Computed values

crystal; space group; system; method; remark; result
MgAl₂O₄ spinel; Fd3̄m; B-on-O substitution; DD-RSH-CAM; the host's gap may be too wide; "(2-/3-) thermodynamic transition level above the valence band edge 8.23 eV; (2-/3-) thermodynamic transition level below the conduction band edge 1.00 eV"
WSi2; I4/mmm; Ta migration by the interstitial mechanism; optB86b-vdW on r²SCAN geometries; "not checked against measurements; may not be converged with the cell's size"; highest saddle-point energy along the Ta diffusion path relative to bulk Ta 9.44 eV
bare W(110); -; "reaction Mo(NMe2)4 → C8H23MoN4* + H* (by C-H scission; Mo(NMe2)4 = tetrakis(dimethylamido)molybdenum) at a full inhibitor layer of (dimethylamino)trimethylsilane (bound by SiMe3(NMe2) → SiC5H14N* + ½ H2; 2.0 per nm²), 1.48 nm² cell, gas at 10 Pa"; transition-state theory on optB88-vdW//r²SCAN+rVV10; "not checked against measurements; a product has no bond to the surface, and might desorb; an unconfirmed saddle; with estimated vibrations"; log10 of the backward rate constant (s⁻¹) at 250 °C -4.0
O3 adsorbed on a free monolayer of h-BN; -; coverage 0.74 per nm², intact; RPBE-D3//r²SCAN+rVV10; not checked against measurements; electronic adsorption energy ΔE_ads, exothermic negative -0.16 eV
single Cu atom on Se-deficient freestanding monolayer 1T-HfSe₂, with a closest pair of Se atoms removed from the top and bottom surfaces; -; -; rev-vdW-DF2 on r²SCAN+rVV10 geometries; "the same calculation in r2SCAN+rVV10 missed its lab check; the empty opening is metastable"; "Eb at the lowest-energy site, relative to the free atom (positive = bound) 3.54 eV; energy of the transition state for crossing the sheet, with the free atom as zero -3.03 eV; energy of the most strongly bound site measured from the adatom state on the pristine sheet -1.01 eV; energy at the through-sheet saddle point with respect to an adatom on the defect-free sheet -0.49 eV"
Yb-doped wurtzite GaN with Yb on 25% of cation sites; -; fully relaxed, single Ga₃₆Yb₁₂N₄₈ SQS, single domain; DFT (PBEsol); not checked against measurements; "e33 1.56 C/m2; e31 -0.57 C/m2; e15 -0.29 C/m2; piezoelectric stress constant e31,f of a clamped thin film -1.31 C/m2"
gas-phase dissociation BMe2(CH2tBu)⁺ → BMe(CH2tBu) + CH3⁺; -; -; ωB97M-V//ωB97X-D3(BJ); not checked against measurements; 0 K dissociation energy 5.04 eV
solid LaCl₃; P63/m; etch reaction LaCl3(s) + CO(g) → LaCl3(CO)(g); ωB97M-V//r²SCAN+rVV10; only r2SCAN+rVV10 has a lab check's verdict; overall energy of reaction per atom etched 3.32 eV
an isolated pair of neutral Mn and Sb atoms; -; lowest electronic state found, head-on collision, by centre-of-mass energy; scalar-relativistic Hartree-Fock; not checked against measurements; "closest-approach distance at 1000 eV 0.616 Å; closest-approach distance at 3000 eV 0.4382 Å"
w-CoO(0001) with a bridging OH density of 5.7 × 10¹⁴ cm⁻² (Co native oxide model); -; "reaction MoCl5 → MoCl4* + Cl* at a full inhibitor layer of butanethiol (bound by BuSH + OH* → C4H9S* + H2O; 5.7 per nm²), at a gas pressure of 10 Pa, in a 1.40 nm² simulation cell"; transition-state theory on rev-vdW-DF2//r²SCAN+rVV10; "not checked against measurements; a higher saddle may lie on the way; a surface atom is drawn up, over an unknown barrier; from a constrained structure, not a true saddle; its electronic state is in doubt; the top may be a constrained point on the way into the layer; this method nearly closes the oxide's gap; with estimated vibrations"; log10(k/s⁻¹) from the adsorbed state at 400 °C -4.0
gas-phase reaction Ti(NMe2)3(Me-amd) → Ti(NMe2)2(Me-amd) + NMe2; -; Me-amd: N,N'-dimethylacetamidinato; a collision-limit estimate on ωB97M(2)//PBE0-D3(BJ); not checked against measurements; "log10 of an upper bound on the high-pressure rate constant in s⁻¹ at 200 °C -10.8; log10 of an upper bound on the high-pressure rate constant in s⁻¹ at 300 °C -5.4; log10 of an upper bound on the high-pressure rate constant in s⁻¹ at 400 °C -1.6"
amorphous Al2O3 with 7.2 OH per nm²; -; full inhibitor layer of butyl(dimethylamino)dimethylsilane (bound by SiMe2(nBu)(NMe2) + H* → SiC6H15* + C2H7N), 1.11 nm² cell, 2.7 molecules per nm²; r²SCAN+rVV10; "one patch of a glass that a learned potential made; the slab has a lower form"; "highest occupied level of the slab relative to vacuum -6.27 eV; E_CBM − E_vac of the slab -2.28 eV"
the gas-phase ion-pair formation e⁻ + CdF2 → CdF⁺ + F⁻ + e⁻; -; -; ωB97M-V//ωB97X-D3(BJ); not checked against measurements; 0 K thermochemical limit for the reaction 10.05 eV
InAs(111)B-2×2 free of foreign adsorbates; -; reaction H2S(g) → SH* + H* (dissociative adsorption) at two atoms of one trimer (bare As and bare As), surface supercell of 1.92 nm²; r²SCAN+rVV10; "this method missed its lab check on barriers; other bonds change too"; Ea,rev 0.25 eV
gaseous As(NMe2); -; name: (dimethylamido)arsenic; ωB97M-V//ωB97X-D3(BJ); -; "arsenic 4p content of the orbital containing the added electron in the relaxed negative ion 95 %; root-mean-square radius of the excess electron's orbital at the optimized anion geometry 1.9 Å"
self-trapped holes (a peroxide at charge +2) in amorphous In-Ga-Zn oxide (In:Ga:Zn = 2:1:3); -; on atoms within a few Å of an O site at the top of the valence band, originally bonded to Zn at 2.00 Å, Zn at 2.00 Å, Zn at 2.05 Å, In at 2.14 Å; HISS; "a learned potential made the glass; not checked against measurements, and a related check on crystals missed; one site in one model"; "(2+/0) thermodynamic transition level below the conduction band edge 1.92 eV; (2+/0) thermodynamic transition level above the valence band edge 1.23 eV"
the gas-phase ion-pair formation e⁻ + ZrCpCl2 → ZrCpCl⁺ + Cl⁻ + e⁻; -; -; PBE0-D3(BJ)//ωB97X-D3(BJ); not checked against measurements; 0 K thermochemical limit for the reaction 7.85 eV
MoF₆(a) → MoF₅(a) + F(a) on the Mo(110) surface with a preadsorbed zinc density of 14.3 atoms/nm²; -; A = 1.12 nm²; rev-vdW-DF2; "this method missed its lab check on clean surfaces' barriers; DFT didn't follow the whole path; the clean surface's value is doubtful; it binds differently on the clean surface"; change in apparent activation energy relative to the clean surface, both measured from the gas phase 1.18 eV
gas-phase dissociative ionization e⁻ + Hf(MeCp)Me(OMe) → Hf(MeCp)Me⁺ + OCH3 + 2 e⁻; -; -; B2GP-PLYP-D3(BJ)//ωB97X-D3(BJ); not checked against measurements; 0 K thermochemical limit for the reaction 11.22 eV
amorphous Si₃N₄ surface with 4.3 NH₂ nm⁻² and 4.3 NH nm⁻²; -; "tricarbonyl(2,3-dimethylbutadiene)ruthenium adsorbed on a full inhibitor layer of butanal (bound by butanal → C4H8O*; 0.9 per nm²), supercell area of 1.16 nm²"; transition-state theory on ωB97M-V//r²SCAN+rVV10; "not checked against measurements; one patch of a glass that a learned potential made; the slab has a lower form; with estimated vibrations"; "Arrhenius E_des for intact molecular desorption at 250 °C 0.74 eV; log10[k_des,mol (s⁻¹)] at 150 °C 9.6; log10[k_des,mol (s⁻¹)] at 250 °C 11.3; log10[k_des,mol (s⁻¹)] at 350 °C 12.4"
reaction Mo(PF₃)₃(g) + e⁻ → Mo(PF₃)₂⁺(g) + PF₃(g) + 2e⁻; -; -; PBE0-D3(BJ)//ωB97X-D3(BJ); "not checked against measurements; a ground state's spin is unsure"; 0 K thermochemical limit for the reaction 9.46 eV
gaseous Cu(acac)(PEt3); -; acac: acetylacetonato; PBE0-D3(BJ); -; "electric dipole moment 3.26 D; HOMO energy, E_HOMO -5.48 eV; theoretical E_LUMO − E_HOMO 5.02 eV; zero-point vibrational energy 822.0 kJ/mol; standard absolute molar entropy, 298 K 639 J/(mol K); harmonic wavenumber of the most intense infrared absorption 1657 cm-1"
aqueous cleavage of the Si-Si bond of Si(BH3⁻)(SiH3)(OH)-SiH3 (a cluster model of silicon with boron) by HF; -; 1 M etchant, +3 explicit H2O, direct reaction, no adduct formed; r²SCAN-D4/SMD//B3LYP-D4; this method missed its lab check; "ΔG of the reactant complex vs. separated reactants (25 °C) 14.7 kJ/mol; Gibbs energy of the first transition state relative to the separated reactants (Si-F forms, Si-Si breaks and 2 H transfers, 25 °C) 99.4 kJ/mol; Gibbs free energy of the intermediate (bond cleaved, new group on the central atom) relative to the separated reactants at 25 °C 62.7 kJ/mol; Gibbs free energy change from the separated reactants to the product complex at 25 °C -82.8 kJ/mol"
InGaZnO₄ (amorphous); -; "O atom (bonded to 2 In, 1 Ga and 1 Zn; 2.98 Å from the defect) at an O vacancy (charge 0; the missing O was bonded to 2 Ga and 1 Zn; nearest metals Ga at 1.6 Å, Zn at 1.6 Å, Ga at 1.7 Å, Zn at 3.1 Å and In at 3.3 Å)"; DFT (r2SCAN); "not checked against measurements; a learned potential made the glass; with the core hole its sign may differ"; "initial-state O 1s core-level shift (CLS) from the mean O binding energy in the defect-free film 0.18 eV; initial-state O 1s core-level binding energy shift relative to the same atom in the defect-free structure 0.01 eV"